Simulation summary

a mean-field microkinetic model on r2SCAN+rVV10//rev-vdW-DF2 (worse than guessing on published processes) predicts that thermal ALD cycle MoI4/purge/1,3-cyclohexadiene/purge for Mo growth on Mo(110) (doses: 10 Pa for 2 s then 100 Pa for 10 s, with 5 s purges, chd: 1,3-cyclohexadiene) (remark: this model missed its lab check; unlimited, CVD-like growth from an endless supply of gas) has a net Mo loading per cycle at T = 400 °C of 1.4 atoms/nm².